Crystal	Symmetry	System	Theory	Remark	Result
Ag2SrTe2	P-3m1	-	GGA-PBEsol	doubtful	direction-averaged optical dielectric constant 9.747; direction-averaged n(0) 3.122
Be2Sn2P3As	C2	-1.2% biaxial strain in the (001) plane	GGA-PBEsol	doubtful	direction-averaged optical dielectric constant 11.82; direction-averaged n(0) 3.438
AlNaAsH	P6_3mc	under 12 GPa pressure	HLE16	-	direction-averaged optical dielectric constant 5.654; direction-averaged n(0) 2.378; n_e − n_o -0.431
Al3GaIn2P6	P31m	-	r2SCAN+D3(BJ)-ATM	-	direction-averaged optical dielectric constant 8.251; direction-averaged n(0) 2.873
Li2BrClF8	P-4	-	r2SCAN+D3(BJ)-ATM	doubtful: it relaxed to a cell whose proportions differ from the given one's by over 8%	direction-averaged optical dielectric constant 2.348; direction-averaged n(0) 1.532; n_e − n_o -0.292
GaAl2Cu3S6	C2/m	-	GGA-PBEsol	-	direction-averaged optical dielectric constant 7.704; direction-averaged n(0) 2.776
SnZn2GeN4	I-4	-	AK13	-	direction-averaged optical dielectric constant 6.022; direction-averaged n(0) 2.454
rubidium dibromoiodide (RbIBr2)	R-3m	-	SG4	-	direction-averaged optical dielectric constant 3.759; direction-averaged n(0) 1.939; n_e − n_o 0.610
PtLi2Cs2O4	C2/m	-	r2SCAN+D3(BJ)-ATM	doubtful	direction-averaged optical dielectric constant 4.817; direction-averaged n(0) 2.195
ScRbPH	P6_3mc	-	r2SCAN+D3(BJ)	-	direction-averaged optical dielectric constant 4.639; direction-averaged n(0) 2.154; n_e − n_o -0.381
RbClF	I4/mmm	-	r2SCAN meta-GGA	-	direction-averaged optical dielectric constant 2.526; direction-averaged n(0) 1.589; n_e − n_o 0.419
PdKNaC2	P3m1	-	DFT-LDA	doubtful	direction-averaged optical dielectric constant 6.585; direction-averaged n(0) 2.566
Fr3TeSe	P-6	-	GGA-PBEsol	doubtful	direction-averaged optical dielectric constant 4.682; direction-averaged n(0) 2.164
magnesium indium telluride (MgIn2Te4)	P-42m	-	GGA-PBEsol	doubtful	direction-averaged optical dielectric constant 9.641; direction-averaged n(0) 3.105
Si3GeN4O2	P1	-	GGA-PBEsol	-	direction-averaged optical dielectric constant 3.578; direction-averaged n(0) 1.892
Pb2TeI2	R-3m	-	AK13	-	direction-averaged optical dielectric constant 7.449; direction-averaged n(0) 2.729
AuAsO2	P21/m	+1.6% biaxial strain in the (001) plane	GGA-PBEsol	-	direction-averaged optical dielectric constant 7.984; direction-averaged n(0) 2.825
RbTlCu2I4	I222	-	GGA-PBEsol	-	direction-averaged optical dielectric constant 4.968; direction-averaged n(0) 2.229
stannite Cu2ZnSiS4	I-42m	-	GGA-PBEsol	doubtful	direction-averaged optical dielectric constant 7.815; direction-averaged n(0) 2.796
ScYNa2Se2S2	P2/m	-	GGA-PBEsol	-	direction-averaged optical dielectric constant 6.280; direction-averaged n(0) 2.506
Au2Sr2AsPO8	Amm2	-	r2SCAN meta-GGA	-	direction-averaged optical dielectric constant 3.679; direction-averaged n(0) 1.918
Ag2MgSiSe4	I-4	-	GGA-PBEsol	doubtful	direction-averaged optical dielectric constant 7.531; phonon thermal conductivity perpendicular to the c-axis at 300 K 0.599 W/(m K); direction-averaged n(0) 2.744
K3H2F	Immm	under 4.5 GPa pressure	DFT-LDA	-	direction-averaged optical dielectric constant 2.677; direction-averaged n(0) 1.636
silver aluminum telluride (AgAlTe2)	P4_2/m	-	GGA-PBEsol	-	direction-averaged optical dielectric constant 6.687; direction-averaged n(0) 2.586; n_e − n_o 0.195